DFT results

| Formula | Symmetry | Case | Theory | Remark | Result |
|---|---|---|---|---|---|
| Ta2AsP | - | (010) film, about 8 Å thick ({100} on the underlying tetragonal axes), with Ge for the outermost As | rev-vdW-DF2 | - | calculated band gap 0.00 eV |
| NiAgIn4 | I422 | - | PBEsol | doubtful: it includes the strain energy of another functional's geometry | E<sub>f</sub> -0.03 eV/atom |
| orthorhombic Ga<sub>5</sub>P<sub>4</sub>As | No. 44 | substitutional Si impurity at the Ga site (SiGa) (next to 4 P), 20% Si | PBE | - | a-axis lattice constant 4.143 Å; length of lattice vector b 19.30 Å; unit cell dimension c 5.251 Å; average nearest-neighbor distance at the 4-coordinate dopant site 2.293 Å; relative variation of the volume per atom -1.860 % |
| cubic Cd<sub>3</sub>PbSe<sub>4</sub> | No. 221 | - | PET-OMAD-S (machine-learned potential) | - | volume per atom 23.8 Å^3/atom |
| KPb2 | Fd-3m | neutral K vacancy, 24-atom cell | PBE | - | near-Fermi-level density of states (DOS, window half-width ≈ 0.4 eV) 0.458 states/eV per atom |
| MgZn3O4 | Pm | neutral Mg vacancy, 32-atom cell | PBEsol+D3(BJ) | - | M<sub>tot</sub> per cell 2 μB; max. atomic spin moment m<sub>s</sub> 0.296 μB |
| Ru2Rh | Cmcm | (001) surface, 10.7 Å film | WC | doubtful: it includes the strain energy of another functional's geometry | specific surface energy 2.87 J/m^2 |
| (110)-oriented orthorhombic chromium(III) vanadate surface | - | 9.2 Å film | PET-OMat-S+D3(BJ) (machine-learned potential) | - | specific surface energy 1.90 J/m^2 |
| ZrGe3O8 | P2/m | - | PBEsol | - | volume per atom 10.3 Å^3/atom |
| orthorhombic CdZnSiO<sub>4</sub> | No. 74 | - | r²SCAN | - | calculated density 5.931 g/cm^3; average distance from each atom to its closest neighbor 1.810 Å; a-axis lattice constant 5.915 Å; length of lattice vector b 6.100 Å; unit cell dimension c 8.375 Å; mean bond length at the Cd site for 6-fold coordination 2.264 Å |
| (110)-oriented tetragonal NbRu<sub>2</sub>Al surface | No. 123 | 8.8 Å film | PBEsol | doubtful: it includes the strain energy of another functional's geometry | specific surface energy 2.53 J/m^2 |
| (010)-oriented monoclinic HgPb<sub>2</sub>Sn surface | No. 8 | 3.4 Å film | PBEsol | - | work function 4.06 eV |
| monoclinic BiGaTa<sub>2</sub>Se<sub>8</sub> | No. 3 | - | PET-OMAD-S+D3(BJ) (machine-learned potential) | - | E<sub>f</sub> -0.49 eV/atom |
| InGaAs2 | Pmn21 | (100) surface, 6.2 Å film | PBEsol | - | electron affinity χ 4.58 eV |
| monoclinic Nb<sub>2</sub>W<sub>2</sub>CN<sub>3</sub> | No. 6 | substitutional Ti impurity at the W site (TiW) (next to 2 C and 4 N), 1 in 6 | PBE | doubtful: it includes the strain energy of another functional's geometry | substitutional energy -2.57 eV |
| (100)-oriented tetragonal thorium diantimonide surface | No. 129 | 4.4 Å film | r²SCAN | - | near-Fermi-level density of states (DOS, window half-width ≈ 0.2 eV) 0.424 states/eV per atom |
| monoclinic VSnS<sub>4</sub> | No. 10 | free-standing 2D crystal, 1 layer | PBE+D3(BJ) | - | work function 5.95 eV |
| monoclinic InGa<sub>2</sub>Al<sub>2</sub>As<sub>5</sub> | No. 8 | - | LDA | - | electron effective mass m* 0.05 mₑ |
| PtS2 | P-3m1 | sheet, 3 layers | PET-OMat-S+D3(BJ) (machine-learned potential) | - | cleavage energy 0.64 J/m^2 |
| Pb3Se2Te | Immm | (100) surface, 4.5 Å film | LAK | - | electron affinity χ 3.35 eV |
| hexagonal rubidium magnesium trifluoride | No. 194 | neutral vacancy on the F sublattice (VF) (site 2 of 2), 30-atom cell | PBEsol | doubtful | calculated largest energy gap near the Fermi level 4.917 eV; calculated occupied-unoccupied gap 0.000 eV |
| (11-20)-oriented trigonal Cd<sub>2</sub>AsCl surface | No. 156 | 4.5 Å film | MACE-MPA-0 (machine-learned potential) | - | specific surface energy 0.08 J/m^2 |
| hexagonal Ti<sub>2</sub>Fe<sub>3</sub>Ga | No. 194 | - | PBE | doubtful | net magnetic moment μ 0.54 μ_B/atom |
| (100)-oriented monoclinic GeSiO<sub>4</sub> surface | No. 4 | 4.3 Å film | r²SCAN | - | average distance from each atom to its closest neighbor 1.644 Å; vertical distance between the film's topmost and bottommost nuclei 2.324 Å; smallest interatomic separation 1.596 Å |
| I-copper tungsten sulfide | - | free-standing 2D crystal, 4 layers | r2SCAN+rVV10 | - | electron affinity χ 4.21 eV |
| BeGeP2 | I-42d | B substituting for Be, 1 in 8 | PBEsol | - | substitutional energy 1.15 eV |
| monoclinic In<sub>4</sub>Se<sub>3</sub>S | No. 8 | - | PBE+D3(BJ) | - | volume per atom 28.3 Å^3/atom |
| In2O3 | Pbcn | F substituting for O (site 1 of 2), 1 in 24 | r²SCAN | - | a-axis lattice constant 8.027 Å; length of lattice vector b 5.537 Å; unit cell dimension c 5.636 Å; average nearest-neighbor distance at the 4-coordinate dopant site 2.343 Å; relative variation of the volume per atom 1.472 % |
| Sr2Mg3InAg2 | I4mm | - | MACE-MPA-0 (machine-learned potential) | doubtful: the cell and its end members may not have kept one structure | E<sub>mix</sub> (ref. SrMg<sub>2</sub>Ag and SrIn<sub>2</sub>Ag, both P4/mmm) -9.858 meV atom⁻¹ |
| trigonal WSiC<sub>2</sub> | No. 156 | substitutional Bi impurity at the Si site (BiSi) (site 1 of 2), 1 in 8 | PBEsol | - | near-Fermi-level density of states (DOS, window half-width ≈ 0.4 eV) 0.311 states/eV per atom |
| orthorhombic WMo<sub>3</sub>S<sub>8</sub> | No. 25 | neutral S on the Mo site (SMo) (site 3 of 3), 24-atom cell | HSE06@PBE | - | calculated occupied-unoccupied gap 0.564 eV |
| monoclinic Fe<sub>3</sub>Ni<sub>2</sub> | No. 12 | neutral vacancy on the Ni sublattice (VNi), 30-atom cell | PBE | - | mean radial displacement of the defect's first coordination shell (positive outward) -0.022 Å; max. displacement of host atoms 0.045 Å |